Crystal & Space group & System & Theory & Remark & Work function [eV] \\
\hline
BiInS2 & - & (100) surface slab, about 12 Å thick (on the ordered crystal's own axes), with Se for the outermost S & r2SCAN meta-GGA & doubtful & 4.51 \\
TiPd2 & - & (001) film, about 9 Å thick, with Pt for the outermost Pd & DFT (PBEsol) & - & 5.05 \\
Au3Cu2In(010) surface & Cmmm & 12.9 Å film & r2SCAN meta-GGA & - & 4.58 \\
CaSc2Zn9(100) surface & C2/m & 4.3 Å film & r2SCAN+D3(BJ) & - & 3.91 \\
Mg5Ni(110) surface & P4/mmm & 8.8 Å film & HISS & - & 3.66 \\
Te3Zr & P2_1/m & 2D sheet, 2 layers & HSE06+D3(BJ) & doubtful & 4.88 \\
OPRhY(100) surface & P4/nmm & 3.9 Å film & r2SCAN meta-GGA & - & 4.63 \\
Al3Cu3Ir2(11-20) surface & P3m1 & 10.4 Å film & HISS & - & 4.69 \\
Ir2Sc3Zn(101) surface & P4/mmm & 9.1 Å film & DFT-LDA & - & 3.88 \\
MoTa7(11-20) surface & R-3m & 9.2 Å film & r2SCAN meta-GGA & - & 4.81 \\
CrMo4Ta3(110) surface & P4/mmm & 4.5 Å film & DFT (PBEsol) & - & 4.58 \\
HfAg & - & (001) film, about 13 Å thick & v2-sregTM & - & 4.35 \\
AlPdRhZr(100) surface & I-4m2 & 4.1 Å film & r2SCAN meta-GGA & - & 3.53 \\
CdLaPd(10-10) surface & P-62m & 19.8 Å film & r2SCAN meta-GGA & - & 2.92 \\
Mg2Pd3Zn4(100) surface & C2/m & 8.3 Å film & vdW-DF-cx & - & 3.39 \\
CaGe2IrMn(100) surface & I-4m2 & 4.0 Å film & v2-sregTM & - & 3.64 \\
ScAl2 & P63/mmc & (10-10) surface, 9.2 Å film & r2SCAN+rVV10 & - & 3.74 \\
Al2CIn(10-10) surface & P6_3/mmc & 5.4 Å film & HSE06 hybrid DFT & - & 4.15 \\
ordered W0.5Mo0.5Ru3(0001) surface & P-3m1 & 8.6 Å film & r2SCAN meta-GGA & - & 4.72 \\
Au2Sn3(10-11) surface & R-3c & 11.7 Å film & HISS & - & 4.56 \\
Al5Cu2Ir2Ni(010) surface & Amm2 & 4.2 Å film & HSE06 hybrid DFT & - & 4.83 \\
BCr2 & - & (010) surface slab, about 7 Å thick & r2SCAN meta-GGA & - & 3.94 \\
Au2CaMg(11-20) surface & R-3m & 7.0 Å film & BLYP & - & 2.30 \\
FMnO3Sr2(100) surface & P4/nmm & 5.7 Å film & r2SCAN meta-GGA & not the ground state & 2.61 \\